Simulation summary

Calculations on cubic RuSi (Pm3̄m) (in hydrostatic tension) with r²SCAN (remark: past the first instability in r2SCAN) yield a separation of the ruthenium–silicon neighbours most extended by the load under a mean linear strain of 6% of 2.674 Å, a separation of the ruthenium–silicon neighbours most extended by the load under a mean linear strain of 8% of 2.725 Å, a separation of the ruthenium–silicon neighbours most extended by the load under a mean linear strain of 10% of 2.775 Å, a separation of the ruthenium–silicon neighbours most extended by the load under a mean linear strain of 12% of 2.826 Å, a separation of the ruthenium–silicon neighbours most extended by the load under a mean linear strain of 14% of 2.876 Å and a separation of the ruthenium–silicon neighbours most extended by the load under a mean linear strain of 16% of 2.927 Å.